Simulation summary

r²SCAN predicts that orthorhombic Cr2Hf in Cmcm, no. 63 has a states at Fermi level with spin-orbit coupling of 0.64 per eV per atom and a cohesive energy with spin-orbit coupling of 4.24 eV/atom.
r²SCAN predicts that monoclinic Pu2UCa3N6 in C2/m, no. 12 has a states at Fermi level with spin-orbit coupling of 0.34 per eV per atom.
r²SCAN+rVV10 predicts that rhombohedral SnY2P in R-3m, no. 166 has a states at Fermi level with spin-orbit coupling of 0.32 per eV per atom.
r²SCAN gives tetragonal AuRhTa2 in I4/mmm, no. 139 a states at Fermi level with spin-orbit coupling of 0.59 per eV per atom.
r²SCAN+rVV10 predicts that orthorhombic NaTeBr4 in Cccm, no. 66 has a states at Fermi level with spin-orbit coupling of 0.13 per eV per atom.
r²SCAN predicts that tetragonal Pd2Ba5Sb in I4/mcm, no. 140 has a states at Fermi level with spin-orbit coupling of 0.81 per eV per atom.
r²SCAN gives Ta5GeSi2 in I4/mcm a states at Fermi level with spin-orbit coupling of 0.36 per eV per atom.
r²SCAN gives tetragonal Ga2PtNiSr in P4/nmm, no. 129 a states at Fermi level with spin-orbit coupling of 0.48 per eV per atom.
r²SCAN gives monoclinic GaAu2Sr2 in C2/c, no. 15 a states at Fermi level with spin-orbit coupling of 0.62 per eV per atom.
r²SCAN predicts that orthorhombic Au5Li in Cmmm, no. 65 has a states at Fermi level with spin-orbit coupling of 0.25 per eV per atom.
r²SCAN gives monoclinic AgPt2RhBa8 in P2/m, no. 10 a states at Fermi level with spin-orbit coupling of 0.35 per eV per atom.
r²SCAN+rVV10 gives monoclinic SnAgGe2Te4 in P2/m, no. 10 a states at Fermi level with spin-orbit coupling of 0.43 per eV per atom.
r²SCAN+rVV10 predicts that monoclinic In2PmPrTe4 in P2/m, no. 10 has a states at Fermi level with spin-orbit coupling of 0.03 per eV per atom.
r²SCAN predicts that MgZn2-type Re2Tm has a states at Fermi level with spin-orbit coupling of 0.68 per eV per atom.
r²SCAN gives monoclinic ZnPtSr2N in P2_1/m, no. 11 a states at Fermi level with spin-orbit coupling of 0.39 per eV per atom.
r²SCAN+rVV10 gives PuSe2Cl4 in P-1 a states at Fermi level with spin-orbit coupling of 0.77 per eV per atom.